Relaxed structures from a DFT study of a Si vacancy near the interface of nitrided SiO2 on the polar faces of 4H-SiC

They can include metastable forms and reference structures, such as a clean host or a free molecule. Learned potentials proposed many of the starting structures, and made any amorphous part.

A periodic cell (C166H6N26O124Si243, charge -1, net moment 3 μB), relaxed in HSE06:
565
Lattice="10.6704 11.089 0 -11.524 11.089 0 -0.4669 -0.38 26.8402" pbc="T T T"
C -3.533 11.788 0.56
C 7.565 11.789 0.558
C 3.29 7.292 0.708
C 0.207 7.945 0.695
C -9.491 13.15 0.73
C 1.606 13.149 0.732
C 2.863 18.38 0.705
C -0.221 19.033 0.695
C -0.965 2.939 0.818
C -4.76 6.517 0.766
C -1.393 14.027 0.821
C -5.186 17.607 0.768
C 1.217 5.06 0.883
N -2.721 8.786 0.911
N 8.375 8.785 0.909
N -5.689 9.564 0.891
N 5.407 9.566 0.894
N -0.551 10.969 0.921
N 10.546 10.969 0.916
N -6.515 12.466 0.945
N 4.581 12.465 0.948
C 0.789 16.147 0.884
N -1.848 5.824 1.028
N -8.644 10.248 0.96
N 2.452 10.248 0.965
N -4.427 14.697 0.993
N 6.669 14.697 0.992
N -7.328 15.374 0.995
N 3.769 15.372 0.996
N -2.275 16.912 1.029
Si -6.07 7.854 1.308
Si 5.028 7.855 1.31
Si -1.05 9.286 1.318
Si -3.992 10.006 1.278
Si 7.105 10.006 1.278
Si -1.792 12.221 1.331
Si 9.305 12.222 1.328
Si 1.567 19.638 1.349
Si -1.477 20.375 1.316
Si 0.768 3.333 1.444
Si 2.947 5.518 1.445
Si -3.05 7.076 1.424
Si 1.993 8.55 1.352
Si -6.956 10.757 1.386
Si 4.141 10.758 1.389
Si -9.945 11.412 1.377
Si 1.152 11.412 1.382
Si -4.84 12.991 1.37
Si 6.257 12.991 1.37
Si -7.761 13.678 1.385
Si 3.336 13.677 1.387
Si 0.34 14.42 1.446
Si 2.52 16.605 1.445
Si -3.477 18.165 1.424
Si -2.321 4.136 1.452
Si -0.16 6.25 1.485
Si -2.748 15.225 1.455
Si -5.68 15.867 1.456
Si 5.417 15.866 1.456
Si -0.587 17.338 1.486
C -6.104 7.774 3.215
C 4.993 7.774 3.218
C 1.992 8.497 3.244
C -0.971 9.238 3.225
C -3.968 10.029 3.2
C 7.129 10.03 3.2
C -1.84 12.222 3.229
C 9.257 12.222 3.225
C 1.566 19.585 3.24
C -1.398 20.327 3.221
C 0.747 3.335 3.304
C -2.267 4.089 3.312
C 2.883 5.566 3.308
C -0.12 6.289 3.332
C -3.12 7.058 3.294
C -6.954 10.733 3.265
C 4.142 10.733 3.269
C -9.945 11.468 3.259
C 1.152 11.468 3.266
C -4.811 12.945 3.255
C 6.284 12.945 3.256
C -7.809 13.681 3.272
C 3.287 13.68 3.276
C 0.32 14.422 3.308
C -2.692 15.177 3.317
C -5.667 15.919 3.317
C 5.429 15.918 3.318
C 2.456 16.653 3.309
C -0.547 17.376 3.332
C -3.546 18.146 3.294
Si 0.3 1.604 3.894
Si 2.455 3.83 3.924
Si -0.551 4.562 3.932
Si -3.541 5.33 3.936
Si 4.583 6.063 3.922
Si 1.591 6.786 3.923
Si -1.409 7.538 3.92
Si -4.4 8.299 3.877
Si 6.699 8.299 3.877
Si -7.389 9.006 3.879
Si 3.709 9.006 3.881
Si 0.722 9.738 3.888
Si -2.26 10.486 3.861
Si 8.838 10.487 3.859
Si -5.247 11.23 3.893
Si 5.851 11.23 3.894
Si -8.237 11.958 3.903
Si 2.861 11.959 3.908
Si -0.127 12.693 3.9
Si -3.117 13.441 3.905
Si 7.98 13.442 3.901
Si -6.094 14.179 3.909
Si 5.001 14.179 3.913
Si 2.028 14.919 3.927
Si -0.976 15.65 3.937
Si -3.967 16.419 3.938
Si 4.156 17.153 3.921
Si 1.163 17.876 3.921
Si -1.835 18.627 3.918
Si 0.295 20.828 3.884
C 0.299 1.608 5.777
C 2.448 3.835 5.8
C -0.552 4.573 5.803
C -3.542 5.327 5.811
C 4.579 6.063 5.804
C 1.587 6.79 5.808
C -1.411 7.538 5.801
C -4.405 8.284 5.78
C 6.694 8.284 5.78
C -7.389 9.005 5.78
C 3.71 9.004 5.783
C 0.726 9.735 5.781
C -2.263 10.479 5.762
C 8.836 10.48 5.758
C -5.248 11.228 5.787
C 5.85 11.227 5.791
C -8.234 11.963 5.787
C 2.864 11.962 5.797
C -0.127 12.695 5.787
C -3.112 13.44 5.792
C 7.983 13.442 5.786
C -6.087 14.184 5.789
C 5.005 14.183 5.797
C 2.021 14.924 5.806
C -0.976 15.657 5.811
C -3.968 16.415 5.813
C 4.152 17.155 5.804
C 1.159 17.879 5.803
C -1.838 18.624 5.796
C 0.299 20.825 5.773
Si 0.731 3.337 6.405
Si -2.265 4.085 6.411
Si 2.875 5.559 6.426
Si -0.129 6.303 6.417
Si -3.121 7.052 6.426
Si -6.107 7.788 6.429
Si 4.995 7.783 6.427
Si 2.008 8.512 6.429
Si -0.981 9.258 6.417
Si -3.972 10 6.415
Si 7.132 10 6.416
Si -6.957 10.732 6.419
Si 4.143 10.729 6.42
Si -9.943 11.459 6.4
Si 1.155 11.458 6.404
Si -1.835 12.198 6.4
Si 9.263 12.201 6.395
Si -4.818 12.948 6.424
Si 6.281 12.949 6.423
Si -7.79 13.688 6.407
Si 3.301 13.69 6.418
Si 0.309 14.424 6.415
Si -2.692 15.173 6.414
Si -5.672 15.911 6.431
Si 5.424 15.915 6.429
Si 2.448 16.655 6.424
Si -0.556 17.394 6.417
Si -3.544 18.14 6.428
Si 1.577 19.602 6.428
Si -1.405 20.345 6.414
C -1.409 1.11 8.261
C 0.727 3.342 8.27
C -2.272 4.092 8.28
C -5.252 4.825 8.313
C 2.876 5.558 8.302
C -0.134 6.309 8.29
C -3.12 7.048 8.315
C -6.11 7.783 8.318
C 4.993 7.777 8.314
C -9.098 8.511 8.312
C 2.006 8.51 8.323
C -0.979 9.261 8.307
C -3.974 9.996 8.306
C 7.131 9.996 8.307
C -6.958 10.732 8.304
C 4.141 10.726 8.313
C -9.94 11.455 8.274
C 1.158 11.452 8.28
C -1.835 12.192 8.275
C -4.818 12.952 8.311
C 6.28 12.953 8.309
C -7.779 13.692 8.269
C 3.307 13.693 8.292
C 0.31 14.425 8.293
C -2.698 15.178 8.282
C -5.678 15.91 8.316
C 2.45 16.654 8.299
C -0.561 17.398 8.29
C -3.543 18.136 8.316
C -1.403 20.345 8.293
Si -1.002 2.836 8.862
Si -3.967 3.595 8.936
Si 1.159 5.087 8.897
Si -1.832 5.806 8.933
Si -4.831 6.552 8.948
Si -2.688 8.775 8.941
Si 5.425 9.495 8.949
Si -11.64 10.984 8.935
Si -0.543 10.984 8.934
Si -3.54 11.719 8.936
Si 7.569 11.722 8.94
Si -6.533 12.454 8.943
Si 4.572 12.456 8.939
Si -9.488 13.174 8.861
Si 1.609 13.167 8.886
Si -1.432 13.927 8.865
Si -4.395 14.681 8.939
Si 0.736 16.187 8.891
Si -2.256 16.895 8.935
Si -5.25 17.634 8.948
Si -3.102 19.865 8.948
Si -7.818 7.288 8.966
Si 3.288 7.274 8.96
Si 0.291 8.021 8.951
Si -5.687 9.504 8.958
Si -8.672 10.239 8.964
Si 2.432 10.234 8.954
Si -7.383 15.404 8.957
Si 3.715 15.419 8.95
Si -0.135 19.117 8.954
C 2.093 2.231 10.653
C -1.017 2.843 10.71
C 1.619 13.155 10.744
C -1.439 13.924 10.711
C 0.737 16.194 10.749
C -3.963 3.602 10.828
C 1.153 5.114 10.761
C -1.831 5.807 10.831
C -4.828 6.55 10.841
C -2.681 8.783 10.832
C 5.417 9.484 10.847
C -8.574 10.126 10.804
C -0.534 10.994 10.835
C 10.423 10.951 10.766
C -3.534 11.725 10.831
C 7.556 11.733 10.834
C -6.528 12.456 10.84
C 4.563 12.455 10.831
C -4.384 14.685 10.831
C -2.253 16.886 10.834
C -5.248 17.632 10.841
C -3.107 19.859 10.841
C -7.825 7.262 10.872
C 3.28 7.267 10.863
C 0.279 8.023 10.855
C -5.679 9.493 10.859
C 2.425 10.228 10.863
C -7.371 15.413 10.867
C 3.719 15.415 10.856
C -0.15 19.099 10.862
Si 0.729 3.318 11.149
Si 0.305 14.423 11.137
Si -1.362 1.147 11.436
Si -2.232 4.066 11.43
Si -3.111 7.052 11.431
Si 7.13 10.004 11.45
Si -1.815 12.234 11.429
Si -4.827 12.962 11.441
Si 6.272 12.965 11.435
Si -2.659 15.152 11.434
Si -3.533 18.136 11.436
Si -5.235 4.826 11.475
Si 2.841 5.532 11.488
Si -0.125 6.282 11.483
Si 4.987 7.75 11.49
Si -6.122 7.761 11.494
Si -9.129 8.514 11.496
Si 1.985 8.493 11.481
Si -0.978 9.282 11.468
Si -3.979 10.003 11.455
Si -6.984 10.74 11.48
Si 4.143 10.725 11.457
Si 1.164 11.483 11.496
Si -7.833 13.666 11.477
Si 3.277 13.689 11.457
Si -5.66 15.91 11.477
Si 2.416 16.628 11.489
Si -0.549 17.366 11.486
Si -1.383 20.383 11.483
C 0.738 3.305 12.877
C 0.307 14.416 12.86
C -1.368 1.176 13.336
C -2.196 4.054 13.347
C -3.101 7.063 13.295
C -3.986 10.013 13.342
C 7.111 10.012 13.338
C 4.136 10.712 13.347
C -1.794 12.26 13.324
C -4.839 12.974 13.314
C 6.254 12.978 13.304
C -3.526 18.145 13.303
C -5.194 4.835 13.39
C 2.822 5.502 13.425
C -0.132 6.256 13.432
C -6.135 7.726 13.417
C 4.968 7.721 13.411
C -9.142 8.489 13.39
C 1.966 8.484 13.366
C -0.983 9.313 13.375
C -6.975 10.72 13.383
C -7.844 13.695 13.397
C 3.26 13.701 13.364
C -2.621 15.137 13.351
C -5.62 15.92 13.39
C 2.395 16.589 13.427
C -0.558 17.336 13.441
C -1.409 20.402 13.402
C 1.165 11.506 13.483
Si 0.345 1.843 13.94
Si -2.689 2.36 13.912
Si 2.204 3.738 13.889
Si -0.374 4.387 13.884
Si -3.432 5.334 13.914
Si -1.421 7.585 13.946
Si -7.426 8.984 13.941
Si 3.683 8.982 13.92
Si -2.288 10.554 13.932
Si 8.807 10.56 13.943
Si 5.829 11.253 13.936
Si -0.068 12.928 13.881
Si -3.113 13.446 13.919
Si 1.783 14.824 13.876
Si -0.801 15.468 13.888
Si -3.863 16.417 13.918
Si -6.548 5.965 14.05
Si 4.549 5.96 14.048
Si -4.402 8.267 13.963
Si 6.7 8.267 13.963
Si -5.269 11.253 13.952
C -9.962 11.526 13.957
Si 2.907 11.978 13.995
Si -6.102 14.218 13.992
Si 4.993 14.219 13.981
Si -1.848 18.67 13.96
Si 1.563 6.731 14.073
Si -10.391 9.731 14.131
Si 0.718 9.744 14.056
Si -8.184 11.986 14.092
Si 1.134 17.816 14.084
C 0.711 3.359 15.189
C 0.308 14.382 15.171
H -4.382 8.261 15.444
H 6.711 8.263 15.443
O -3.136 5.462 15.528
O 3.482 8.942 15.543
O -3.577 16.526 15.535
O -2.717 2.201 15.554
O -7.619 8.909 15.567
O -2.506 10.735 15.572
O 8.544 10.747 15.579
O 3.21 12.061 15.62
O -3.098 13.278 15.56
O 4.549 5.674 15.692
N -1.587 7.784 15.662
N -5.175 11.506 15.697
N 5.869 11.507 15.681
O -7.802 12.083 15.699
N 4.94 14.196 15.745
O 4.125 16.766 15.693
N -2.02 18.837 15.679
N 0.735 9.435 15.804
N -6.098 14.212 15.757
N 1.625 6.801 15.855
N 1.2 17.838 15.872
N 0.305 20.444 15.868
Si -3.555 11.841 16.185
Si 7.49 11.855 16.177
H 0.69 3.35 16.277
Si -8.964 8.385 16.305
Si 2.126 8.442 16.274
Si -6.386 12.58 16.319
Si 4.625 12.558 16.279
H 0.292 14.35 16.259
Si -2.108 6.331 16.421
Si -2.535 17.379 16.427
O -0.744 5.458 16.712
Si -0.616 8.784 16.687
Si -6.501 15.591 16.729
Si 4.586 15.585 16.725
O -1.171 16.493 16.698
Si -1.049 19.812 16.728
Si 0.608 6.268 17.172
Si 0.177 17.301 17.183
O -4.969 5.17 17.705
O -2.879 6.782 17.739
O 0.034 7.696 17.717
O -5.411 16.278 17.726
O -8.5 8.354 17.832
O 2.582 8.444 17.803
O -1.311 9.7 17.827
O -3.56 11.947 17.767
O 7.482 11.976 17.757
O -7.593 15.012 17.829
O 3.501 15.024 17.838
O -3.286 17.826 17.758
O -0.417 18.712 17.753
O -6.516 12.645 17.94
O 4.469 12.607 17.897
O -1.756 20.739 17.852
Si -4.216 6.343 18.513
Si -4.639 17.439 18.53
O 1.156 5.669 18.603
O 0.723 16.703 18.617
O -5.137 7.663 18.696
O 5.987 7.688 18.694
Si -7.494 13.674 18.75
Si 3.567 13.675 18.745
O 0.306 0.631 18.803
O -0.155 11.754 18.839
O -8.96 13.025 18.923
O 2.082 13.081 18.954
Si -1.082 10.472 19.22
Si -1.502 21.557 19.213
Si 2.469 8.865 19.339
O -5.064 10.327 19.298
O 6.047 10.348 19.312
Si -3.893 11.455 19.258
Si 7.205 11.486 19.257
Si -8.624 8.814 19.356
O -9.023 10.378 19.361
O 2.067 10.43 19.373
Si -9.775 11.799 19.538
Si 1.291 11.837 19.566
Si -5.558 8.831 19.734
Si 5.545 8.851 19.729
O -2.526 10.812 19.788
O 8.592 10.877 19.769
O -3.646 5.803 19.918
O -4.088 16.903 19.945
Si 0.687 6.387 20.019
O -7.144 8.759 19.992
O 3.953 8.79 19.959
Si 0.251 17.44 20.025
O -0.949 6.215 20.123
O 1.44 7.845 20.079
O -4.111 12.794 20.133
O 6.983 12.825 20.129
O -1.385 17.283 20.132
O 1.006 18.896 20.097
O -6.923 13.9 20.237
O 4.183 13.868 20.219
O -0.369 9.826 20.565
O -0.806 20.915 20.57
Si -2.288 5.516 20.745
O -2.604 14.956 20.835
Si -2.722 16.585 20.752
O -2.172 3.888 20.862
O -4.866 8.463 21.138
O 6.211 8.473 21.142
O -10.079 11.954 21.137
O 0.996 11.968 21.167
Si -3.188 2.71 21.33
Si -3.608 13.777 21.326
O 1.193 5.68 21.392
O 0.755 16.732 21.401
Si -6.398 13.702 21.746
Si 4.695 13.699 21.737
Si -10.879 10.703 21.82
Si 0.216 10.693 21.829
O -4.973 14.461 21.886
O 6.109 14.478 21.88
O -2.532 6.126 22.212
O -3.479 10.412 22.173
O 7.646 10.404 22.155
O -6.089 12.163 22.167
O 5.02 12.167 22.172
O -2.953 17.165 22.233
O -2.474 1.837 22.495
Si -4.482 9.203 22.502
Si 6.631 9.207 22.498
O -2.88 12.918 22.494
O -0.555 0.105 22.76
O -9.837 9.94 22.8
O 1.268 9.933 22.799
O -0.991 11.152 22.774
O -7.519 14.21 22.773
O 3.56 14.205 22.753
Si 1.294 5.782 22.996
Si -2.547 11.418 23.008
Si 8.553 11.429 22.997
Si 0.86 16.859 23.002
O -5.77 9.813 23.252
O 5.36 9.824 23.27
O -3.762 8.148 23.443
O 7.356 8.138 23.419
O 1.844 4.369 23.519
Si -3.363 6.599 23.491
O 2.337 6.92 23.462
Si -6.232 11.325 23.544
Si 4.875 11.33 23.549
O 1.413 15.454 23.541
Si -3.789 17.675 23.493
O 1.903 18.002 23.457
O -4.691 5.697 23.687
O -5.128 16.788 23.689
O -0.09 6.108 23.751
O -0.523 17.194 23.756
O -7.789 11.304 23.89
O 3.315 11.298 23.882
Si 3.188 3.668 24.04
Si 2.763 14.748 24.037
Si -9.06 10.367 24.162
Si 2.042 10.366 24.162
O -2.892 11.105 24.575
O 8.199 11.109 24.562
O -6.518 7.312 24.669
O 4.583 7.323 24.681
O 4.189 4.694 24.786
Si -5.804 5.865 24.835
Si 5.289 5.871 24.84
O -2.45 6.534 24.801
Si -8.112 7.522 24.792
Si 2.988 7.528 24.8
O -5.369 11.949 24.784
O 5.724 11.964 24.793
O 3.776 15.767 24.776
O -2.884 17.619 24.81
O -8.543 9.053 24.921
O 2.557 9.058 24.929
Si -0.967 6.048 25.11
O -10.007 11.234 25.133
O 1.093 11.234 25.129
O -8.88 13.638 25.073
O 2.226 13.628 25.073
Si -1.399 17.133 25.114
O -0.045 2.171 25.231
O -0.47 13.258 25.234
O -2.813 2.363 25.365
O -3.242 13.448 25.367
O -1.117 4.472 25.488
Si -3.912 11.949 25.526
Si 7.186 11.954 25.523
O -1.547 15.556 25.49
Si 1.431 1.662 25.696
Si 1.007 12.749 25.697
Si -1.356 2.913 25.845
Si -1.784 13.998 25.847
O 2.547 6.721 26.143
O -0.296 7.141 26.14
O 2.123 17.806 26.139
O -0.724 18.226 26.141
O -4.996 5.885 26.224
O -5.422 16.973 26.226
H 0.79 4.686 26.634
H 0.362 15.771 26.635
